Calculated properties

When an O atom (bonded to 1 In, 1 Ga and 1 Zn; 2.63 Å from the defect) at an O vacancy holding one H (charge +1; as H on metal; the missing O was bonded to 2 In, 1 Ga and 1 Zn; nearest metals Ga at 1.8 Å, In at 2.2 Å, In at 2.6 Å, Zn at 3.6 Å and Zn at 3.7 Å) in amorphous InGaZnO4 of low density (5.53 g/cm³) is calculated with LAK on r2SCAN geometries (remark: such values missed their lab check; a learned potential made the glass; includes a lasting rearrangement of the glass), the oxygen-17 quadrupolar coupling C_Q is 4.44 MHz.